With DFT-r2SCAN, we obtain for CdAu$_2$O$_4$ in I4$_1$/a (temperature: 300) a relative weight of four-phonon processes in the scattering of heat-conducting phonons at 300 K (r2SCAN Boltzmann transport) of 12 % and a mean free path above which phonons carry half of the heat at 300 K (Boltzmann transport, r²SCAN) of 34.3 nm. Calculations on CaGaF5 in C2/c (temperature: 300) with DFT-r2SCAN yield a relative weight of four-phonon processes in the scattering of heat-conducting phonons at 300 K (r2SCAN Boltzmann transport) of 29 % and a mean free path above which phonons carry half of the heat at 300 K (Boltzmann transport, r²SCAN) of 3.4 nm.